Simulation summary

Calculations on RbClF4 in C2/c with r2SCAN shifted to the HSE06 gap yield a n_∞ of 1.62, a high-frequency relative permittivity of 2.61, a refractive index at 589 nm of 1.64, a static electronic birefringence of 0.189, a birefringence (λ = 589 nm) of 0.204 and a ν_d of 34.
With r2SCAN+U shifted to the HSE06 gap, we obtain for the sodium chromium molybdenum oxide Na3Cr3MoO8 in C2/m, monoclinic a n_∞ of 2.09, a high-frequency relative permittivity of 4.36, a refractive index at 589 nm of 2.19, a static electronic birefringence of 0.252, a birefringence (λ = 589 nm) of 0.318 and a direct absorption edge (α = 1 μm⁻¹) of 2.48 eV.
With r2SCAN shifted to the HSE06 gap, we obtain for Sr2HTeF in I-4m2, tetragonal a n_∞ of 2.15, a high-frequency relative permittivity of 4.61, a refractive index at 589 nm of 2.26, a static electronic birefringence of 0.064, a birefringence (λ = 589 nm) of 0.085 and a ν_d of 13.
With r2SCAN+rVV10 shifted to the HSE06 gap, we obtain for the rubidium sodium copper phosphide Rb3NaCu2P2 in Pm, monoclinic a n_∞ of 2.52, a high-frequency relative permittivity of 6.35, a refractive index at 589 nm of 3.14, a static electronic birefringence of 0.450, a birefringence (λ = 589 nm) of 1.127 and a direct absorption edge (α = 1 μm⁻¹) of 1.83 eV.
With r2SCAN+rVV10 shifted to the HSE06 gap, we obtain for the rubidium barium chloride Rb6BaCl8 in Fm-3m, cubic a n_∞ of 1.53, a high-frequency relative permittivity of 2.35, a refractive index at 589 nm of 1.55, a ν_d of 49, a direct absorption edge (α = 1 μm⁻¹) of 6.47 eV and a calculated absorption threshold measured from the band-gap energy of 0.01 eV.
With r2SCAN shifted to the HSE06 gap, we obtain for the strontium indium niobium oxide Sr2InNbO6 in P21/c, monoclinic a n_∞ of 2.02, a high-frequency relative permittivity of 4.09, a refractive index at 589 nm of 2.07, a static electronic birefringence of 0.008, a birefringence (λ = 589 nm) of 0.009 and a ν_d of 32.
Calculations on the lithium lead plutonium selenide Li2PbPuSe4 in P2/m, monoclinic with r2SCAN shifted to the HSE06 gap yield a n_∞ of 3.44, a high-frequency relative permittivity of 11.9, a refractive index at 589 nm of 2.89, a static electronic birefringence of 0.649, a birefringence (λ = 589 nm) of 0.322 and a direct absorption edge (α = 1 μm⁻¹) of 0.52 eV.
With r2SCAN+rVV10 shifted to the HSE06 gap, we obtain for Tl2TeI4Cl2 in C2/m, monoclinic a n_∞ of 2.64, a high-frequency relative permittivity of 6.98, a refractive index at 589 nm of 3.15, a static electronic birefringence of 0.385, a birefringence (λ = 589 nm) of 0.866 and a direct absorption edge (α = 1 μm⁻¹) of 2.30 eV.
Calculations on the silver copper chromium oxide AgCuCr2O4 in P-6m2, hexagonal with r2SCAN+U shifted to the HSE06 gap yield a n_∞ of 2.43, a high-frequency relative permittivity of 5.91, a refractive index at 589 nm of 2.58, a static electronic birefringence of 0.141, a birefringence (λ = 589 nm) of 0.173 and a ν_d of 12.
With r2SCAN+rVV10 shifted to the HSE06 gap, we obtain for EuAl2Te4 in P4/nbm a n_∞ of 2.49, a high-frequency relative permittivity of 6.20, a refractive index at 589 nm of 2.65, a static electronic birefringence of 0.150, a birefringence (λ = 589 nm) of 0.176 and a direct absorption edge (α = 1 μm⁻¹) of 2.41 eV.
With r2SCAN+rVV10 shifted to the HSE06 gap, we obtain for CsHgAsCl6 in P312, trigonal a n_∞ of 1.89, a high-frequency relative permittivity of 3.57, a refractive index at 589 nm of 1.96, a static electronic birefringence of 0.020, a birefringence (λ = 589 nm) of 0.027 and a ν_d of 18.
Calculations on C21H28Cl6O3 in P1 with r2SCAN+rVV10 shifted to the HSE06 gap yield a n_∞ of 1.69, a high-frequency relative permittivity of 2.87, a refractive index at 589 nm of 1.72, a static electronic birefringence of 0.108, a birefringence (λ = 589 nm) of 0.119 and a ν_d of 39.
Calculations on K2SeBr6 in Fm-3m, cubic with r2SCAN+rVV10 shifted to the HSE06 gap yield a n_∞ of 2.35, a high-frequency relative permittivity of 5.54, a refractive index at 589 nm of 2.70, a direct absorption edge (α = 1 μm⁻¹) of 2.64 eV, a calculated absorption threshold measured from the band-gap energy of 0.37 eV and a direct absorption edge (α = 10 μm⁻¹) of 2.68 eV.
With r2SCAN shifted to the HSE06 gap, we obtain for the rubidium lithium zinc oxide RbLiZn2O3 in P42/mnm, tetragonal a n_∞ of 1.82, a high-frequency relative permittivity of 3.30, a refractive index at 589 nm of 1.86, a static electronic birefringence of 0.001, a birefringence (λ = 589 nm) of 0.001 and a ν_d of 26.
Calculations on the calcium lead cobalt fluoride CaPbCoF6 in P-31c, trigonal with r2SCAN+U shifted to the HSE06 gap yield a n_∞ of 1.57, a high-frequency relative permittivity of 2.48, a refractive index at 589 nm of 1.59, a static electronic birefringence of 0.015, a birefringence (λ = 589 nm) of 0.015 and a ν_d of 48.
Calculations on C5H2F4N2 in P21/c, monoclinic with r2SCAN+rVV10 shifted to the HSE06 gap yield a n_∞ of 1.70, a high-frequency relative permittivity of 2.90, a refractive index at 589 nm of 1.75, a static electronic birefringence of 0.482, a birefringence (λ = 589 nm) of 0.543 and a ν_d of 23.
Calculations on the rubidium barium osmium oxide Rb2BaOsO4 in I-4, tetragonal with r2SCAN shifted to the HSE06 gap yield a n_∞ of 2.00, a high-frequency relative permittivity of 4.01, a refractive index at 589 nm of 2.09, a static electronic birefringence of 0.195, a birefringence (λ = 589 nm) of 0.231 and a direct absorption edge (α = 1 μm⁻¹) of 1.91 eV.
With r2SCAN shifted to the HSE06 gap, we obtain for the calcium cobalt nitride Ca3CoN3 in Cmcm, orthorhombic a n_∞ of 2.70, a high-frequency relative permittivity of 7.30, a refractive index at 589 nm of 3.06, a static electronic birefringence of 0.527, a birefringence (λ = 589 nm) of 1.305 and a direct absorption edge (α = 1 μm⁻¹) of 1.29 eV.
Calculations on the niobium vanadium cobalt silicide NbVCo2Si2 in Pm, monoclinic with r2SCAN shifted to the HSE06 gap yield a n_∞ of 4.38, a high-frequency relative permittivity of 19.2, a refractive index at 589 nm of 5.85, a static electronic birefringence of 0.015, a birefringence (λ = 589 nm) of 0.120 and a direct absorption edge (α = 1 μm⁻¹) of 1.91 eV.
With r2SCAN+rVV10 shifted to the HSE06 gap, we obtain for C9H9Br2CuN2 in C2/m, monoclinic a n_∞ of 2.27, a high-frequency relative permittivity of 5.15, a refractive index at 589 nm of 1.47, a static electronic birefringence of 0.587, a birefringence (λ = 589 nm) of 0.896 and a direct absorption edge (α = 1 μm⁻¹) of 1.27 eV.
Calculations on C26H38CuN4O8 in P1, triclinic with r2SCAN+rVV10 shifted to the HSE06 gap yield a n_∞ of 1.58, a high-frequency relative permittivity of 2.50, a refractive index at 589 nm of 1.60, a static electronic birefringence of 0.049, a birefringence (λ = 589 nm) of 0.051 and a ν_d of 54.
With r2SCAN+U shifted to the HSE06 gap, we obtain for Ta2VO6 in P-31m a n_∞ of 2.24, a high-frequency relative permittivity of 5.03, a refractive index at 589 nm of 2.44, a static electronic birefringence of 0.163, a birefringence (λ = 589 nm) of 0.186 and a direct absorption edge (α = 1 μm⁻¹) of 2.46 eV.
Calculations on C12H20Ca2CuN6O22 in P-1, triclinic with r2SCAN+rVV10 shifted to the HSE06 gap yield a n_∞ of 1.66, a high-frequency relative permittivity of 2.76, a refractive index at 589 nm of 1.69, a static electronic birefringence of 0.254, a birefringence (λ = 589 nm) of 0.276 and a ν_d of 35.
With r2SCAN+rVV10 shifted to the HSE06 gap, we obtain for K2MnZr2S6 in C2/m a n_∞ of 2.41, a high-frequency relative permittivity of 5.79, a refractive index at 589 nm of 2.69, a static electronic birefringence of 0.297, a birefringence (λ = 589 nm) of 0.551 and a direct absorption edge (α = 1 μm⁻¹) of 2.29 eV.